formula & symmetry & method & remark & energy of mixing from Pd3Sn4 and Pt3Sn4 in the C2/m structure [meV/atom] \\
\hline
PdPt2Sn4 & Cm & AM05 & doubtful: it includes the strain energy of another functional's geometry & -12.37 \\
Pd2PtSn4 & C2/m & r2SCAN+SOC & doubtful: it includes the strain energy of another functional's geometry & -26.92 \\